Calculated properties

trigonal YAgSeS in P3m1, No. 156; LDA; volume: 23.0 Å³/atom
tetragonal BaMgAsBr in P4/nmm, No. 129, -2% isotropic strain within the (110) plane; HSE; volume: 28.6 Å³/atom
hexagonal Ca₂PdCuP₂ in P6̄m2, No. 187; MACE-MPA-0 (machine-learned potential); volume: 19.5 Å³/atom
rhombohedral Sn₃Si₄C₃ in R3m, No. 160, +3% isotropic strain within the (0001) plane; GGA-PBEsol; volume: 18.3 Å³/atom